Calculated properties

zincblende SiGe (F-43m, cubic), H_i-C_Si pair, an ordered alloy, net spin 1 μB at charge 0 and 0 μB at charge -1, in a metastable form at charge -1; HISS (remark: the same atoms are lower as another defect; this method missed its lab check); (0/−) charge transition level above the VBM 1.15 eV; (0/−) charge transition level below the CBM 0.20 eV
cubic gallium arsenide, V_Ga-Si_As pair, in its lowest form at each charge; r2SCAN (remark: the pair may not be bound); (2−/3−) charge transition level above the VBM 0.90 eV; pressure coefficient of the (-2/-3) transition level relative to the valence band maximum 10 meV/GPa; pressure dependence of the (-2/-3) level depth below EC, d(EC − ET)/dP 101 meV/GPa
interstitial O in amorphous InGaZnO4 of low density (5.53 g/cm³), at a site where it rests at charge 0 as a peroxide ion, with O bonded to Zn at 2.00 Å, Ga at 2.05 Å, In at 2.38 Å, and O bonded to Zn at 1.97 Å, Zn at 2.11 Å; r2SCAN (remark: a learned potential made the glass; not checked against measurements, and a related check on crystals missed; one site in one model; includes a lasting rearrangement of the glass); (0/2−) charge transition level above the VBM 0.51 eV
an extra Ni atom in amorphous HfSiO4, mean over cells' lowest sites; r2SCAN (remark: not checked against measurements; a learned potential made the glass); (2+/+) charge transition level above the VBM 2.16 eV; (+/0) charge transition level above the VBM 3.24 eV; (0/−) charge transition level above the VBM 4.18 eV